Simulation summary

formula	symmetry	method	remark	result
Fm-3m Ag(110) on I-42d ZnSnAs2(100), fit 3	-	r²SCAN+rVV10 with HSE06 band edges	this method failed a lab check: a barrier's change between two metals on one substrate	electron barrier 0.280 eV; hole barrier 0.364 eV
Ni8GeSi7	P-1	DFT (r2SCAN)	-	magnetic moment 0.00 μB/atom